Relaxed structures from a DFT study of C on O's site next to N on O's site in HfZrO4 (Pc); polar orthorhombic phase, Hf and Zr in alternate (001) planes, at a 4-fold site of O and a 3-fold site of O

They can include metastable forms, forms that only their symmetry keeps from distorting, and reference structures, such as a clean host or a free molecule. Many lattices were held, and may come from another functional. Learned potentials proposed many of the starting structures, and made any amorphous part.

A supercell with the defect (1 C, 16 Hf, 1 N, 62 O and 16 Zr atoms, charge +3), relaxed in r2SCAN:
96
Lattice="10.5309 0 -0.0159 -0.0154 5.0511 10.1562 5.2654 -10.1022 -0.008" pbc="T T T"
Hf 5.44 -8.943 0.004
Hf 8.065 -6.225 0.004
Hf 5.442 -3.875 -0.006
Hf 2.804 -1.16 0.011
O 11.879 -5.312 1.167
O 6.666 -0.189 1.221
O 6.672 -5.233 1.263
O 4.025 -4.874 1.264
O 9.294 -4.865 1.262
O 1.418 -0.188 1.301
O 4.047 0.217 1.253
O 9.3 0.205 1.257
O 5.965 -7.939 1.841
O 11.219 -7.95 1.789
O 8.58 -7.232 1.814
O 13.854 -7.195 1.808
O 5.95 -2.886 1.807
O 11.194 -2.889 1.796
O 3.359 -2.166 1.798
O 8.573 -2.154 1.81
Zr 12.916 -3.907 2.256
Zr 5.166 -1.125 2.4
Zr 5.146 -6.252 2.506
Zr 10.357 -6.254 2.522
Zr 7.738 -3.869 2.528
Zr 10.353 -1.158 2.525
Zr 7.739 1.198 2.51
Zr 2.486 1.157 2.567
O 6.556 -5.303 3.834
O 11.782 -5.152 3.757
O 9.118 -4.876 3.827
O 6.49 -0.209 3.784
O 3.903 -0.012 3.835
O 9.131 0.225 3.815
N 3.894 -4.402 3.89
O 1.207 -0.211 3.876
O 12.442 -7.905 4.342
O 9.802 -7.293 4.328
O 15.074 -7.105 4.34
C 3.615 -3.211 4.335
O 7.068 -2.793 4.329
O 12.828 -2.822 4.281
O 9.849 -2.22 4.329
O 1.931 2.132 4.397
Hf 8.101 -6.274 5.076
Hf 13.305 -6.249 5.095
Hf 10.635 -3.944 5.089
Hf 8.101 -1.156 5.061
Hf 5.469 1.149 5.066
Hf 10.67 1.236 5.076
Hf 5.637 -3.985 5.197
Hf 2.731 -0.98 5.249
O 11.961 -5.209 6.305
O 9.357 -4.886 6.341
O 6.689 -0.206 6.319
O 4.048 0.224 6.35
O 9.318 0.185 6.329
O 6.758 -5.24 6.381
O 14.617 -4.9 6.351
O 11.917 -0.071 6.37
O 11.3 -2.8 6.73
O 8.611 -2.198 6.831
O 5.977 -2.874 6.926
O 3.329 -2.125 6.91
O 0.673 2.213 6.901
O 5.954 2.157 6.858
O 3.322 2.898 6.919
O 8.56 2.873 6.857
Zr 10.39 -6.267 7.634
Zr 15.625 -6.233 7.64
Zr 13.021 -3.869 7.601
Zr 5.117 -1.177 7.648
Zr 10.364 -1.187 7.597
Zr 7.726 1.174 7.61
Zr 7.777 -3.84 7.685
Zr 2.464 1.252 7.7
O 6.488 -5.249 8.921
O 11.758 -5.221 8.859
O 9.133 -4.871 8.9
O 14.38 -4.85 8.896
O 6.488 -0.189 8.901
O 11.731 -0.181 8.861
O 3.852 0.186 8.905
O 9.099 0.18 8.886
O 12.404 -2.851 9.383
O 9.766 -2.205 9.381
O 7.136 2.203 9.415
O 4.514 2.856 9.442
O 9.768 2.852 9.425
O 7.16 -2.866 9.467
O 4.537 -2.197 9.456
O 1.886 2.167 9.526
Hf 10.689 -3.859 10.112
Hf 13.328 -1.203 10.1
Hf 10.625 1.14 10.105
Hf 8.059 3.872 10.135

A supercell with the defect (1 C, 16 Hf, 1 N, 62 O and 16 Zr atoms, charge +3), relaxed in HSE06:
96
Lattice="10.5309 0 -0.0159 -0.0154 5.0511 10.1562 5.2654 -10.1022 -0.008" pbc="T T T"
Hf 5.435 -8.938 0.013
Hf 8.062 -6.23 0.014
Hf 5.437 -3.869 0.002
Hf 2.8 -1.162 0.02
Hf 8.071 -1.184 -0.011
O 11.891 -5.296 1.173
O 6.674 -0.177 1.229
O 6.679 -5.222 1.268
O 4.033 -4.884 1.271
O 9.303 -4.876 1.271
O 1.428 -0.176 1.309
O 4.058 0.209 1.257
O 9.309 0.193 1.264
O 5.978 -7.926 1.828
O 11.232 -7.931 1.773
O 8.592 -7.246 1.802
O 13.869 -7.212 1.789
O 5.964 -2.867 1.792
O 11.216 -2.871 1.786
O 3.378 -2.18 1.778
O 8.587 -2.172 1.797
Zr 12.923 -3.905 2.263
Zr 5.169 -1.117 2.402
Zr 5.15 -6.258 2.508
Zr 10.356 -6.255 2.531
Zr 7.734 -3.867 2.537
Zr 10.351 -1.161 2.533
Zr 7.738 1.205 2.519
Zr 2.486 1.157 2.576
O 6.548 -5.3 3.834
O 11.764 -5.128 3.758
O 9.103 -4.888 3.832
O 6.476 -0.194 3.785
O 3.889 -0.024 3.832
O 9.116 0.213 3.818
N 3.893 -4.413 3.893
O 1.195 -0.202 3.882
O 12.431 -7.888 4.325
O 9.791 -7.303 4.313
O 15.062 -7.115 4.322
C 3.632 -3.22 4.336
O 7.061 -2.789 4.317
O 12.875 -2.803 4.26
O 9.842 -2.231 4.313
O 1.92 2.139 4.382
Hf 8.096 -6.281 5.082
Hf 13.308 -6.256 5.113
Hf 10.62 -3.946 5.103
Hf 8.098 -1.162 5.07
Hf 5.47 1.157 5.075
Hf 10.667 1.24 5.085
Hf 5.636 -3.986 5.2
Hf 2.729 -0.974 5.266
O 11.969 -5.196 6.309
O 9.364 -4.901 6.35
O 6.7 -0.193 6.324
O 9.327 0.172 6.336
O 6.767 -5.226 6.385
O 14.626 -4.912 6.36
O 11.926 -0.056 6.378
O 4.06 0.21 6.352
O 11.309 -2.782 6.711
O 8.622 -2.215 6.819
O 5.966 2.174 6.845
O 8.57 2.854 6.844
O 5.987 -2.859 6.914
O 3.337 -2.135 6.902
O 0.681 2.233 6.886
O 3.332 2.88 6.905
Zr 10.384 -6.271 7.645
Zr 13.015 -3.864 7.607
Zr 10.359 -1.189 7.604
Zr 7.719 1.174 7.62
Zr 15.621 -6.234 7.651
Zr 7.77 -3.836 7.693
Zr 5.111 -1.183 7.656
Zr 2.456 1.259 7.712
O 6.47 -5.235 8.924
O 11.74 -5.207 8.86
O 9.115 -4.881 8.902
O 14.361 -4.861 8.899
O 6.469 -0.176 8.903
O 11.709 -0.165 8.863
O 3.833 0.175 8.906
O 9.083 0.171 8.893
O 12.39 -2.837 9.361
O 4.524 -2.207 9.44
O 9.753 -2.216 9.364
O 7.121 2.216 9.399
O 4.5 2.843 9.423
O 9.754 2.842 9.41
O 7.146 -2.853 9.452
O 1.869 2.186 9.504
Hf 10.686 -3.852 10.117
Hf 13.324 -1.208 10.106
Hf 10.62 1.145 10.116

A supercell with the defect (1 C, 16 Hf, 1 N, 62 O and 16 Zr atoms, charge +3), relaxed in PBEsol:
96
Lattice="10.5309 0 -0.0159 -0.0154 5.0511 10.1562 5.2654 -10.1022 -0.008" pbc="T T T"
Hf 5.439 -8.942 0.004
Hf 8.064 -6.224 0.003
Hf 5.442 -3.874 -0.006
Hf 2.805 -1.16 0.012
O 11.875 -5.314 1.173
O 6.665 -0.188 1.227
O 6.67 -5.23 1.27
O 4.024 -4.874 1.269
O 9.293 -4.864 1.269
O 1.416 -0.187 1.309
O 4.044 0.218 1.258
O 9.299 0.204 1.264
O 5.969 -7.932 1.837
O 11.222 -7.947 1.787
O 8.584 -7.234 1.811
O 13.858 -7.2 1.803
O 5.954 -2.881 1.806
O 11.199 -2.883 1.792
O 3.365 -2.172 1.799
O 8.578 -2.158 1.806
Zr 12.912 -3.911 2.257
Zr 5.161 -1.12 2.4
Zr 10.352 -6.252 2.521
Zr 5.14 -6.248 2.508
Zr 7.734 -3.87 2.527
Zr 10.348 -1.156 2.524
Zr 7.736 1.196 2.509
Zr 2.482 1.158 2.565
O 6.556 -5.307 3.837
O 11.777 -5.146 3.76
O 9.113 -4.875 3.829
O 6.488 -0.211 3.787
O 3.903 -0.006 3.835
O 9.128 0.226 3.819
N 3.892 -4.425 3.887
O 1.204 -0.212 3.88
O 12.443 -7.906 4.335
O 9.804 -7.287 4.325
O 15.075 -7.106 4.336
C 3.617 -3.221 4.329
O 7.073 -2.797 4.324
O 12.84 -2.823 4.276
O 9.848 -2.218 4.324
O 1.933 2.127 4.393
Hf 8.1 -6.275 5.075
Hf 13.306 -6.246 5.089
Hf 10.629 -3.946 5.092
Hf 8.103 -1.156 5.061
Hf 5.471 1.151 5.064
Hf 10.671 1.236 5.076
Hf 5.637 -3.985 5.193
Hf 2.734 -0.975 5.252
O 11.957 -5.209 6.311
O 9.352 -4.888 6.349
O 6.69 -0.203 6.326
O 9.319 0.183 6.337
O 6.754 -5.24 6.39
O 14.611 -4.894 6.357
O 11.917 -0.068 6.379
O 4.05 0.225 6.357
O 11.303 -2.796 6.726
O 8.616 -2.203 6.83
O 5.983 -2.868 6.922
O 3.333 -2.129 6.904
O 0.676 2.218 6.899
O 5.958 2.161 6.855
O 3.325 2.895 6.918
O 8.563 2.872 6.851
Zr 10.387 -6.265 7.632
Zr 15.62 -6.23 7.638
Zr 13.017 -3.87 7.598
Zr 5.115 -1.175 7.645
Zr 10.361 -1.187 7.597
Zr 7.724 1.175 7.608
Zr 7.771 -3.84 7.684
Zr 2.461 1.252 7.7
O 6.483 -5.25 8.925
O 11.755 -5.221 8.862
O 9.13 -4.87 8.902
O 14.376 -4.85 8.899
O 6.485 -0.189 8.904
O 11.728 -0.181 8.865
O 3.851 0.187 8.907
O 9.096 0.181 8.889
O 12.403 -2.852 9.374
O 4.536 -2.196 9.446
O 9.766 -2.201 9.377
O 7.136 2.201 9.408
O 4.514 2.859 9.437
O 9.768 2.854 9.417
O 7.16 -2.869 9.463
O 1.886 2.165 9.523
Hf 10.689 -3.858 10.11
Hf 13.329 -1.204 10.098
Hf 10.625 1.14 10.105
Hf 8.059 3.871 10.134

A supercell with the defect (1 C, 16 Hf, 1 N, 62 O and 16 Zr atoms, charge +3), relaxed in RPBE:
96
Lattice="10.5309 0 -0.0159 -0.0154 5.0511 10.1562 5.2654 -10.1022 -0.008" pbc="T T T"
Hf 5.444 -8.946 -0.006
Hf 8.068 -6.225 -0.006
Hf 2.808 -1.161 0.002
O 11.865 -5.328 1.165
O 6.657 -0.201 1.218
O 6.662 -5.246 1.26
O 4.019 -4.867 1.261
O 9.283 -4.854 1.258
O 1.407 -0.2 1.298
O 4.035 0.226 1.254
O 9.29 0.217 1.253
O 11.208 -7.962 1.812
O 8.571 -7.223 1.835
O 13.842 -7.182 1.834
O 5.937 -2.9 1.828
O 11.18 -2.9 1.812
O 3.347 -2.158 1.822
O 8.563 -2.143 1.828
O 5.957 -7.949 1.86
Zr 12.911 -3.912 2.247
Zr 5.161 -1.131 2.398
Zr 10.353 -6.252 2.512
Zr 5.143 -6.249 2.501
Zr 7.733 -3.872 2.515
Zr 10.352 -1.155 2.515
Zr 7.736 1.193 2.501
Zr 2.485 1.15 2.559
O 11.796 -5.171 3.749
O 6.561 -5.31 3.825
O 9.123 -4.857 3.817
O 6.496 -0.228 3.779
O 3.917 -0.002 3.831
O 9.141 0.24 3.805
N 3.896 -4.4 3.872
O 1.216 -0.221 3.863
O 9.827 -7.265 4.346
C 3.604 -3.203 4.325
O 7.077 -2.799 4.332
O 12.801 -2.838 4.291
O 9.865 -2.198 4.344
O 15.096 -7.084 4.356
O 1.957 2.11 4.414
O 7.199 2.171 4.368
Hf 8.102 -6.27 5.068
Hf 13.303 -6.244 5.074
Hf 10.639 -3.941 5.077
Hf 8.104 -1.152 5.051
Hf 5.469 1.148 5.058
Hf 10.671 1.237 5.066
Hf 5.631 -3.976 5.184
Hf 2.737 -0.983 5.236
O 11.944 -5.226 6.302
O 9.34 -4.87 6.337
O 14.596 -4.883 6.342
O 6.675 -0.219 6.318
O 9.306 0.199 6.326
O 6.737 -5.253 6.377
O 11.904 -0.088 6.365
O 4.037 0.237 6.352
O 11.289 -2.817 6.755
O 8.6 -2.188 6.849
O 5.967 -2.881 6.936
O 3.326 -2.123 6.917
O 5.941 2.144 6.88
O 0.664 2.199 6.922
O 3.31 2.914 6.942
O 8.549 2.888 6.874
Zr 10.39 -6.261 7.622
Zr 15.618 -6.228 7.625
Zr 13.019 -3.876 7.589
Zr 5.117 -1.171 7.64
Zr 10.36 -1.186 7.588
Zr 7.725 1.172 7.597
Zr 7.774 -3.849 7.671
Zr 2.461 1.246 7.686
O 6.499 -5.267 8.91
O 11.771 -5.238 8.851
O 9.145 -4.856 8.89
O 14.393 -4.836 8.885
O 6.5 -0.205 8.893
O 11.745 -0.199 8.852
O 3.865 0.201 8.896
O 9.108 0.191 8.874
O 12.429 -2.876 9.4
O 9.791 -2.183 9.4
O 7.162 2.178 9.432
O 9.794 2.874 9.437
O 7.183 -2.89 9.477
O 4.559 -2.176 9.471
O 1.912 2.139 9.547
O 4.541 2.881 9.461
Hf 10.692 -3.863 10.106
Hf 13.33 -1.202 10.092
Hf 10.627 1.139 10.095
Hf 5.43 1.173 10.141
Hf 8.062 3.873 10.126
